With r2SCAN on HSE06 geometries, we obtain for substitutional Ag on the Ga site in zinc-blende GaAs (space group F-43m, #216) (charge -1, spin 1/2, about C1 symmetry, nucleus: As with 3 Ga at 2.40 to 2.44 Å and 1 Ag at 2.51 Å, 4.06 Å from the atom with the most spin) (remark: sensitive to the k-mesh; the isotropic part lacks core polarization; in a test radical the isotropic part was over 25% off the all-electron value) an isotropic ⁷⁵As hyperfine coupling a of 53.7 MHz and an axial ⁷⁵As hyperfine coupling b (A∥ = a + 2b) of 32.2 MHz.